First-principles data

crystal & system & functional & remark & log10 of the uptake rate on nitrided Si over that on SiO2 at 150 °C & log10 of the uptake rate on nitrided Si over that on SiO2 at 250 °C & log10 of the uptake rate on nitrided Si over that on SiO2 at 350 °C \\
\hline
Si(100)-(2×1), with one NH2 and one H on each dimer, and every NH2 on the same side of the row versus amorphous SiO2 with 4.1 OH per nm² & initial uptake of methoxo(methyl)bis(methylcyclopentadienyl)hafnium with no inhibitor, partial pressure of the precursor: 10 Pa & transition-state theory on rev-vdW-DF2//r2SCAN+rVV10 (no better than guessing on published processes) & this method missed its lab check on sticking probabilities; first steps on ideal surfaces, not a film's selectivity; one patch of a glass that a learned potential made; the reference surface relaxed to a lower form; the slab has a lower form; this approach missed its lab check on selectivity & -12.1 & -10.5 & -8.9 \\